Calculations on Ag_Hf in monoclinic HfO2 [P2_1/c] (charge state +2, total spin 1/2, approximate point group C1) with PBEsol on HSE06 geometries yield a summed spin population Σρ(Ag) of 0.00 electrons, a summed spin population Σρ(Hf) of -0.03 electrons and a summed spin population Σρ(O) of 1.03 electrons.